DFT results

amorphous In-Ga-O with In:Ga = 2:1, O atom (bonded to 4 In; 3.28 Å from the defect) at an O vacancy with one H 4.3 Å away (charge -1; as H on metal; the missing O was bonded to 2 In and 1 Ga; the metals nearest to the vacant site are In at 1.8 Å, In at 2.0 Å, In at 2.2 Å, In at 2.3 Å and In at 3.8 Å) by LAK on r2SCAN geometries (remark: such values missed their lab check; a learned potential made the glass; it may ionize in a larger cell; metals trap two of the electrons, and in HSE06 such forms are almost never as stable as charge +1; the sign means little, as η is near 1) => oxygen-17 quadrupolar coupling C_Q 2.61 MHz
amorphous Ga-Zn-O with Ga:Zn = 1:1, O atom (bonded to 2 Ga and 1 Zn; 3.26 Å from the defect) at an O vacancy holding two H (charge +2; as one H on metal and a hydroxyl; the missing O was bonded to 2 Ga and 1 Zn; nearest metals Ga at 1.8 Å, Zn at 2.2 Å, Ga at 2.9 Å, Zn at 3.1 Å and Ga at 3.2 Å) by r2SCAN (remark: not checked against measurements; a learned potential made the glass; without the cell's charged background, about 0.2 eV higher per unit of positive charge; with the core hole its sign may differ) => ΔE_B(O 1s, initial state) with respect to the pristine-film O average 0.32 eV, defect-induced initial-state shift in the O 1s binding energy of the same atom 0.12 eV
dissociation of adsorbed CH2NH into adsorbed CH2N and H on the Si/Ti-terminated Ti5Si3(0001) surface by harmonic transition-state theory on rev-vdW-DF2 (remark: this method missed its lab check on barriers; the program warned about an electronic state) => log10 of the forward rate constant in s⁻¹ at 200 °C 8.9, log10 of the forward rate constant in s⁻¹ at 300 °C 9.8, log10 of the forward rate constant in s⁻¹ at 400 °C 10.4, log10 of the site-normalized backward rate constant in s⁻¹ at unit coverages, 300 °C -5.3, base-10 logarithm of the reactive sticking coefficient at 300 °C 0.0
PtAl2 (space group Fm-3m), Au migration by the vacancy mechanism, on Al's site, paired with a vacancy of Al by optB86b-vdW on r2SCAN geometries (remark: not checked against measurements) => vacancy–solute binding energy, positive for attraction 0.03 eV